The reaction [C6H5S]* + Mo(CO)6 → [C6H5S]Mo(CO)5* + CO at a full inhibitor layer of benzenethiol (bound by PhSH + NH2* → C6H5S* + NH3; 3.4 per nm²), less one molecule per cell, on a-Si$_{3}$N$_{4}$ with 4.3 NH$_{2}$/nm² and 4.3 NH/nm² (slab cell with a surface area of 1.16 nm²) was studied in HSE06-D3(BJ)//r2SCAN+rVV10 (remark: not checked against measurements; its edge-sharing tetrahedra may be unusually reactive; one patch of a glass that a learned potential made; the slab has a lower form), where its energy of the adsorbed products relative to the separated reactants equals 1.27 eV and its ΔE$_{rxn}$ (separated reactants → separated products) equals 1.28 eV.
the step H$_{2}$* + O* → OH* + H* on the (0001) facet of Ru was studied in RPBE//rev-vdW-DF2 (remark: not checked against measurements), where its reaction energy E$_{rxn}$, non-interacting separate adsorbates equals 0.01 eV.